K2ZnSnTe4 (No. 121); r2SCAN+rVV10 shifted to the HSE06 gap; zero-frequency electronic refractive index: 2.72; electronic dielectric constant: 7.37; index of refraction at 589 nm: 3.32; optical anisotropy Δn in the long-wavelength limit: 0.379; 589 nm birefringence: 0.507; photon energy hν at the 1 per micron onset of direct absorption: 2.15 eV
CsBe2SbCl8 (R-3); r2SCAN shifted to the HSE06 gap + SOC; zero-frequency electronic refractive index: 1.92; electronic dielectric constant: 3.69; index of refraction at 589 nm: 1.99; optical anisotropy Δn in the long-wavelength limit: 0.015; 589 nm birefringence: 0.018; Abbe number: 17
C14H18O12S2Zn (No. 2); r2SCAN+rVV10 shifted to the HSE06 gap; zero-frequency electronic refractive index: 1.77; electronic dielectric constant: 3.12; index of refraction at 589 nm: 1.81; optical anisotropy Δn in the long-wavelength limit: 0.350; 589 nm birefringence: 0.402; Abbe number: 24
Ag2TeCl6 (R-3); r2SCAN+rVV10 shifted to the HSE06 gap; zero-frequency electronic refractive index: 2.20; electronic dielectric constant: 4.85; index of refraction at 589 nm: 2.33; optical anisotropy Δn in the long-wavelength limit: 0.095; 589 nm birefringence: 0.117; Abbe number: 11